Calculations on hexagonal AlCuGd (P-62m, #189) with DFT (r2SCAN) yield a plasma frequency of 3.14 eV, an rms electron group velocity at EF of 3.67 ×10⁵ m/s, an interconnect figure of merit ρλ of 21.0 ×10⁻¹⁶ Ω m², a min. plasma freq. of 2.89 eV, a maximum plasma frequency of 3.57 eV and a ρ × λ (best axis) of 15.6 ×10⁻¹⁶ Ω m².
Calculations on Nb5Ru6Sn (Immm) with DFT (r2SCAN) yield a plasma frequency of 3.12 eV, an rms electron group velocity at EF of 2.58 ×10⁵ m/s, an interconnect figure of merit ρλ of 14.4 ×10⁻¹⁶ Ω m², a min. plasma freq. of 2.40 eV, a maximum plasma frequency of 3.56 eV and a ρ × λ (best axis) of 11.1 ×10⁻¹⁶ Ω m².
Calculations on Sn4SbTe2S (P2/m) with r²SCAN+rVV10 yield a plasma frequency of 4.44 eV, an rms electron group velocity at EF of 7.47 ×10⁵ m/s, an interconnect figure of merit ρλ of 20.4 ×10⁻¹⁶ Ω m², a min. plasma freq. of 4.25 eV, a maximum plasma frequency of 4.55 eV and a ρ × λ (best axis) of 19.2 ×10⁻¹⁶ Ω m².
With DFT (r2SCAN), we obtain for AgIn5 (Cmmm) a plasma frequency of 9.09 eV, an rms electron group velocity at EF of 13.7 ×10⁵ m/s, an interconnect figure of merit ρλ of 8.43 ×10⁻¹⁶ Ω m², a min. plasma freq. of 8.90 eV, a maximum plasma frequency of 9.33 eV and a ρ × λ (best axis) of 8.13 ×10⁻¹⁶ Ω m².
With DFT (r2SCAN), we obtain for orthorhombic GaRhCoY2 (Imm2, #44) a plasma frequency of 3.42 eV, an rms electron group velocity at EF of 3.96 ×10⁵ m/s, an interconnect figure of merit ρλ of 18.8 ×10⁻¹⁶ Ω m², a min. plasma freq. of 2.69 eV, a maximum plasma frequency of 4.31 eV and a ρ × λ (best axis) of 13.8 ×10⁻¹⁶ Ω m².
Calculations on orthorhombic BiSnLa4N (Cmcm, #63) with r²SCAN+rVV10 yield a plasma frequency of 2.11 eV, an rms electron group velocity at EF of 3.32 ×10⁵ m/s, an interconnect figure of merit ρλ of 38.4 ×10⁻¹⁶ Ω m², a min. plasma freq. of 1.47 eV, a maximum plasma frequency of 2.39 eV and a ρ × λ (best axis) of 30.4 ×10⁻¹⁶ Ω m².
With DFT (r2SCAN), we obtain for orthorhombic Ga2Au2Cu (Cmc21, #36) a plasma frequency of 5.68 eV, an rms electron group velocity at EF of 9.06 ×10⁵ m/s, an interconnect figure of merit ρλ of 15.6 ×10⁻¹⁶ Ω m², a min. plasma freq. of 4.04 eV, a maximum plasma frequency of 7.36 eV and a ρ × λ (best axis) of 10.1 ×10⁻¹⁶ Ω m².
With DFT (r2SCAN), we obtain for BaIr6Al12 (R-3m) a plasma frequency of 3.30 eV, an rms electron group velocity at EF of 4.99 ×10⁵ m/s, an interconnect figure of merit ρλ of 25.3 ×10⁻¹⁶ Ω m², a min. plasma freq. of 2.96 eV, a maximum plasma frequency of 3.46 eV and a ρ × λ (best axis) of 24.1 ×10⁻¹⁶ Ω m².
Calculations on tetragonal AuMnHf2 (P4/mmm, #123) with DFT (r2SCAN) yield a plasma frequency of 4.02 eV, an rms electron group velocity at EF of 4.44 ×10⁵ m/s, an interconnect figure of merit ρλ of 14.5 ×10⁻¹⁶ Ω m², a min. plasma freq. of 1.70 eV, a maximum plasma frequency of 4.78 eV and a ρ × λ (best axis) of 10.5 ×10⁻¹⁶ Ω m².
With DFT (r2SCAN), we obtain for tetragonal BiPd2Mg2 (P4/mbm, #127) a plasma frequency of 5.91 eV, an rms electron group velocity at EF of 8.99 ×10⁵ m/s, an interconnect figure of merit ρλ of 13.6 ×10⁻¹⁶ Ω m², a min. plasma freq. of 5.11 eV, a maximum plasma frequency of 7.24 eV and a ρ × λ (best axis) of 10.1 ×10⁻¹⁶ Ω m².
Calculations on hexagonal ordered Mg2.5Zn0.5Ga (P63/mmc, #194) with DFT (r2SCAN) yield a plasma frequency of 4.72 eV, an rms electron group velocity at EF of 7.90 ×10⁵ m/s, an interconnect figure of merit ρλ of 18.2 ×10⁻¹⁶ Ω m², a min. plasma freq. of 3.90 eV, a maximum plasma frequency of 5.07 eV and a ρ × λ (best axis) of 15.4 ×10⁻¹⁶ Ω m².
Calculations on trigonal CrTlSeO6 (P312, #149) with DFT (r2SCAN) yield a plasma frequency of 0.31 eV, an rms electron group velocity at EF of 1.35 ×10⁵ m/s, an interconnect figure of merit ρλ of 889 ×10⁻¹⁶ Ω m², a min. plasma freq. of 0.30 eV, a maximum plasma frequency of 0.33 eV and a ρ × λ (best axis) of 864 ×10⁻¹⁶ Ω m².